Computed values

Compound & Symmetry & Case & Theory & Remark & Result \\
\hline
amorphous Si3N4 with 4.3 NH2 and 4.3 NH per nm² & - & reaction NH2* + H2S → SH* + NH3 (surface group's replacement), 1.16 nm² supercell & r2SCAN+rVV10 & its edge-sharing tetrahedra may be unusually reactive; one patch of a glass that a learned potential made & length of the new Si-S bond in the product 2.16 Å \\
Co & Fm-3m, No. 225 & substitutional Ti-Ti pair on Co sites, periodic simulation cell of 108 sites & r²SCAN & this method missed its lab check on indium's pairs in Cu and Ag; r2SCAN overstates cobalt's moment & binding energy (of the most stable configuration found, positive if they attract) 0.101 eV \\
alpha-quartz SiO$_2$ & - & Vac$_\text{O}$-F$_\text{O}$ complex, total magnetic moment 0 μB for q = +3 and 1 μB for q = +2, metastable configuration at q = +2 & HISS & one charge is never the lowest (negative U); the pair isn't bound at some charges; an unsure charge correction; one vibration describes it poorly; other motions may carry the capture; from an extrapolated curve; such barriers missed their lab check, and real ones can be far lower & Marcus capture barrier (hole capture at charge +2) 0.03 eV \\
cyclo[CH$_2$CH$_2$CH$_2$CH$_2$CH](a) → cyclo[CH$_2$CH$_2$CH$_2$CHCH](a) + H(a) step on a NiAl(100) slab with Al termination & - & - & RPBE//rev-vdW-DF2 & - & activation barrier from the adsorbed reactant 0.99 eV \\